Simulation summary

| Crystal | Symmetry | Functional | Result | lab value |
|---|---|---|---|---|
| Pt | - | PBE | Drude plasma energy (mean over directions) 8.479 eV; resistivity times mean free path, ρλ (mean over directions) 3.598 10⁻¹⁶ Ω m² | plasma energy = 6.6 eV (300 K, infrared Drude fit) |
| CuPd | R-3m, rhombohedral | PBEsol | Drude plasma energy (mean over directions) 5.936 eV; Drude plasma energy (in the basal plane) 5.949 eV; Drude plasma energy (along c) 5.908 eV; resistivity times mean free path, ρλ (mean over directions) 8.948 10⁻¹⁶ Ω m²; resistivity times mean free path, ρλ (in the basal plane) 8.917 10⁻¹⁶ Ω m²; resistivity times mean free path, ρλ (along c) 9.009 10⁻¹⁶ Ω m² | - |
| Pd | - | LAK | Drude plasma energy (mean over directions) 6.569 eV; resistivity times mean free path, ρλ (mean over directions) 5.206 10⁻¹⁶ Ω m² | plasma energy = 6.5 eV (crystalline, Drude range up to 0.16 eV, damping 0.16 eV, optical) |
| Na | Im-3m, cubic | PBEsol+D3(BJ) | Drude plasma energy (mean over directions) 6.321 eV; resistivity times mean free path, ρλ (mean over directions) 13.05 10⁻¹⁶ Ω m² | plasma energy = 5.91 eV (from optical plasma edge, core polarisation neglected) |